DFT results

formula  space group  case  functional  remark  result
diffusion of the interstitial H along the (112)[1-10] symmetric tilt grain boundary in θ-CuAl2  -  -  RPBE  not checked against measurements  defect segregation energy, E_seg, from the CuAl2 bulk to the boundary (negative for attraction) -0.05 eV
association complex formed by MoO(CH3)Cl3 and Al(CH3)3 in the gas phase before they exchange ligands to yield MoO(CH3)2Cl2 and Al(CH3)2Cl  -  spin multiplicity 1  r2SCAN-D4//ωB97X-D3(BJ)  not checked against measurements  ΔH(298 K) relative to separated reactants -35.3 kJ mol⁻¹
monoclinic zirconium(IV) oxide  -  Ta_Zr-Sr_Zr associate, charge 0, spin 1/2, about C1 symmetry, nucleus: Zr with 7 O at 1.98 to 2.47 Å, 2.1 Å from the atom with the most spin  DD-PBE0 on HSE06 geometries  this charge is never the stable one  quadrupole interaction constant eQV_zz/h for zirconium-91 -52.2 MHz; spin-up minus spin-down electron count in the atom's Voronoi cell -0.014 electrons
SiGe etching by aqueous OH⁻ plus N(CH3)4⁺ (cluster GeH2(OH)-SiH3, Ge-Si bond broken)  -  extra explicit H2O: 3, etchant: 1 mol/L, preassociated, mechanism: associative  ωB97M-V/C-PCM//B3LYP-D4  this method missed its lab check  free energy of the product complex with respect to the isolated reactants at 25 °C -7.9 kJ mol⁻¹
fluorinated m-HfO2(-111) with 18.3 F/nm²  -  reaction Hf* + 4 F* + 4 Zn(C2H5)2(g) → Hf vacancy + Hf(C2H5)4(g) + 4 ZnF(C2H5)(g) at a top Hf atom (originally bonded to 6 F; already out on the surface, 6.3 Å from its lattice site), reconstructed surface, 1.31 nm² cell  HSE06-D3(BJ)//r2SCAN+rVV10  r2SCAN+rVV10 missed its lab check on which materials etch; the surface has many rebuilt forms, and lower ones may exist; the surface is metastable, as it has a lower form  overall reaction energy per atom removed 7.28 eV
the reaction Hf(MeCp)2(NH3)* → Hf(MeCp)2(NH2)* + H* on Hf/N-terminated HfN(100)  -  -  RPBE//rev-vdW-DF2  this method puts whole depositions too far uphill  energy of reaction with all species adsorbed separately -2.19 eV
ZrB2  P6/mmm  Nb on Zr's site  optB86b-vdW on r2SCAN geometries  not checked against measurements; may not be converged with the cell's size  Nb impurity formation energy, referenced to bulk Nb and bulk Zr 0.89 eV
amorphous HfO2 with 6.7 OH groups/nm²  -  Cl atom (bonded to Sn; accepting an H bond from O; one of 3 alike) of intact adsorbed SnCl4, 0.84 nm⁻² coverage  r2SCAN ΔSCF on r2SCAN+rVV10 geometries  its lab check passed, but had no case like this; one small patch, and a learned potential made the glass  Cl 2p3/2 BE (vs. E_vac of the adsorbate-free surface, one-point calibration to experiment) 203.17 eV
wurtzite AlN  P63mc  interstitial As, neutral, 1 unpaired electron, averaged over directions  r2SCAN + T-matrix and Boltzmann transport  this method missed its lab check; leaves out scattering by the defect's spin or reorientation  n_defect for a 10% reduction in κ_L at 300 K 1.7e+18 cm^-3; n_defect for a 50% reduction in κ_L at 300 K 2.9e+19 cm^-3
tetragonal (P42/nmc) Hf0.5Zr0.5O2 with Al on 9.38% of the cation sites and V on 9.38% of the cation sites  -  stress-free, one quasi-random Hf13Zr13Al3V3O64 cell  r2SCAN+rVV10  not checked against measurements; the tetragonal cell is distorted, and is tetragonal only on average  pseudocubic lattice parameter, shortest axis 5.014 Å; intermediate pseudocubic lattice constant 5.031 Å; longest pseudocubic lattice parameter 5.250 Å
the reaction Al(CH3CH(CH2)CH3)2(acac)* → Al(CH3CH(CH2)CH3)(acac)* + CH3CH(CH2)CH3* on Al/Cu-terminated η2-CuAl(001) (axes b < c < a)  -  acac: acetylacetonate  harmonic transition-state theory on rev-vdW-DF2  this method missed its lab check on barriers  log₁₀ of the forward rate constant k_f (s⁻¹) at 200 °C 8.2; log₁₀ of the forward rate constant k_f (s⁻¹) at 300 °C 9.0; log₁₀ of the forward rate constant k_f (s⁻¹) at 400 °C 9.5; 300 °C reverse rate constant per site at unit coverages, log10(k/s⁻¹) 2.8; log10 of the reactive sticking probability at 300 °C 0.0
Ru(H2PO4)2(H2O)4+ + H2PO4- = Ru(H2PO4)3(H2O)3 + H2O (aqueous)  -  ligand, in any protonation state: phosphate  LC-ωPBE-D3(BJ)/SMD//B3LYP-D4 with no outer waters  the same calculation in ωB97M-V/SMD missed its lab check; the method's mean absolute error on like measurements is 10.4 log units  base-10 logarithm of the binding constant K at 25 °C 8.0
cubic cadmium(II) telluride  F-43m  Cu_i at the core of the undissociated screw dislocation, Burgers vector 1/2⟨110⟩, line along ⟨110⟩, core structure: shuffle set, in the middle of a six-membered ring, one defect per 18.5 Å of line  dielectric-dependent r2SCAN hybrid on r2SCAN geometries  the same calculation in r2SCAN missed its lab check in Si; the core shifts or is rebuilt, so it depends on the defects' spacing  segregation energy to the dislocation for charge state +1, sign chosen so that positive means attraction 0.69 eV
the gas-phase ligand exchange BBr3 + AlI3 → BBr2I + AlBrI2  -  -  ωB97X-D3(BJ)  -  singlet TS entropy with respect to the isolated reactants (step 2 of 2, 298 K, 1 bar) -172.0 J/(mol K); zero-point part of the activation enthalpy with respect to the separated reactants in step 2 of the 2-step singlet mechanism -0.1 kJ mol⁻¹
NiCl2(10-14) with one added NiCl2 unit  -  added Ni atom (originally bonded to 4 Cl) carrying 1 OCH3 (the surface has 1 Cl fewer), 1.44 nm² supercell  r2SCAN+rVV10  -  Bader partial charge on the nickel atom 1.08 e; total Bader charge on the ligands -0.56 e; Ni atom outward displacement 0.79 Å; shortest Ni–surface bond length 2.13 Å; number of surface atoms still bonded to the Ni atom 2
surface step HCl_ads → Cl_ads + H_ads on NbSi2(10-12) (Si-terminated) with 13.7 F per nm² preadsorbed  -  supercell area of 1.53 nm²  optB88-vdW//rev-vdW-DF2  the same calculation in rev-vdW-DF2 missed its lab check on clean surfaces' barriers; the surface itself rearranges; the layer rearranges into a higher form than its reference, and a lower one may exist; may include a further rebuilding of the surface  barrier height from the adsorbed reactant to the transition state 0.37 eV; E_a of the reverse step, with the products adsorbed apart as the reference 1.34 eV